RPBE predicts that the [1-10] symmetric tilt boundary Σ11(332) in BCC tungsten (remark: the same calculation in r2SCAN missed its lab check) has a grain boundary energy of 2.279 J/m².